| crystal | symmetry | case | method | result | observed |
|---|---|---|---|---|---|
| ordered W<sub>0.25</sub>Mo<sub>0.75</sub>Se<sub>2</sub> | No. 187 | - | vdW-DF2 | computed VBM–CBM gap 0.78 eV | - |
| CrN | No. 139 | -3% [100] uniaxial strain, lateral dimensions fixed | r2SCAN | electronic DOS in a window of about ±0.4 eV centered on the Fermi energy 0.121 states/eV per atom; maximum atom-resolved spin moment 2.498 μ_B; E<sub>strained</sub> − E<sub>unstrained</sub> 16.08 meV per atom; uniaxial stress (tension positive) -18.46 GPa | unstrained CrN (phase not stated): ordered moment 2.36 μB (for Cr, 4.2 K, low-temperature distorted phase, neutron diffraction) |
| Co3PtAl4 | Im-3m | - | r2SCAN | magnetic moment per atom 0.24 μB per atom | - |
| BiSb<sub>3</sub>S<sub>3</sub> | No. 166 | under biaxial strain of -2% in the (0001) plane | r2SCAN+D3(BJ) | a-axis lattice constant 3.981 angstrom; length of lattice vector c 82.01 angstrom; theoretical density 5.935 g/cm3; mean NN distance 2.761 angstrom; shortest S–neighbor distance in the first coordination shell 2.686 angstrom; maximum distance from S to its first-shell neighbors 2.973 angstrom | - |